{"formula": "freestanding ZrO2 membrane with (001) faces and 4 cation layers, derived from the polar oIII polymorph (Pca2_1)", "case": "polar axis c, with 2 H2O taken up on each face per 27 Å² cell, faces named by its polarization as cut", "xc": "r2SCAN+rVV10", "remark": "not checked against measurements; the film left that phase as it relaxed, and what it became depends on the search; sensitive to the arrangement of H", "E_vac at the face with positive polarisation charge referenced to E_vac at the face with negative polarisation charge [eV]": -0.02}
{"formula": "Hf single atom on freestanding 1H-MoS2 (monolayer) with a 21.8° tilt grain boundary of 5-7 dislocation cores and S-S bonds", "case": "where it lands, in a periodic sheet of 120 atoms", "xc": "r2SCAN+rVV10", "remark": "the cell has a second, opposite boundary", "HOMO energy referenced to vacuum at the atom-bearing face [eV]": -5.51, "LUMO energy relative to the vacuum level on the atom's side [eV]": -5.45}
{"formula": "α-cristobalite SiO2(101) surface with a single-silanol density of 4.9 nm⁻²", "case": "reaction O-SiMe2(NMe2)* + O → O-SiMe(NMe2)(CH2)* + OH (hydrogen abstraction by a radical; following O-H* + SiMe2(NMe2)2 → O-SiMe2(NMe2)* + HNMe2; the grafted Si is bonded to one O of the surface), 1.63 nm² cell", "xc": "rev-vdW-DF2//r2SCAN+rVV10", "remark": "not checked against measurements", "energy of the separated products relative to the separated reactants [eV]": 0.08, "E(separated products, best site found) − E(separated reactants) [eV]": -0.14}
{"formula": "oxygen vacancy in amorphous In–Ga–O (In:Ga = 1:1)", "case": "180-atom sample no. 8, Fermi level at the conduction band minimum, against ½O2", "xc": "HISS", "remark": "a learned potential made the glass; not checked against measurements", "sum of the lowest formation energy and the long-range migration barrier, charge +2 [eV]": 4.52}
{"formula": "clean (110) facet of W", "case": "reaction Hf(OtBu)4 → C16H35HfO4* + H* (by C-H scission; Hf(OtBu)4 = tetrakis(tert-butoxo)hafnium) at a full inhibitor layer of acetic acid (bound by AcOH → C2H3O2* + ½ H2; 7.4 per nm²), less one molecule per cell,, 1.48 nm² cell, gas at 10 Pa", "xc": "transition-state theory on rev-vdW-DF2//r2SCAN+rVV10", "remark": "not checked against measurements; a higher saddle may lie on the way; with estimated vibrations", "Arrhenius activation energy at 250 °C, relative to the adsorbed state [eV]": 3.19, "log10 of the rate constant from the adsorbed state in s⁻¹ at 250 °C": -21.0, "log10 of the reactive sticking probability at 250 °C": -38.0}
{"formula": "interstitial O at the coincidence interface of RuAl(110) with N-terminated TiN(111)", "case": "one solute atom per 1.64 nm², matched at 13:21 surface cells, rotated by 11.3°, TiN strained by 1.7% and -1.2%", "xc": "RPBE", "remark": "the same calculation in r2SCAN missed its lab check; an idealized interface, with no sites tried inside the TiN", "Rice-Wang change in work of separation per solute atom, solute on the TiN fracture surface (negative if embrittling) [eV]": 0.03}
{"formula": "pair of neutral Mn and Mo atoms in vacuum", "case": "lowest electronic state found, spin-unrestricted", "xc": "scalar-relativistic r2SCAN", "difference between the numbers of majority- and minority-spin electrons at 1.5 Å": 1}
{"formula": "gas-phase reaction SnH3(NHMe) → SnH2 + MeNH2", "xc": "r2SCAN-D4//PBE0-D3(BJ)", "remark": "not checked against measurements", "enthalpy of activation at 298 K (one step) [kJ mol⁻¹]": 172.0}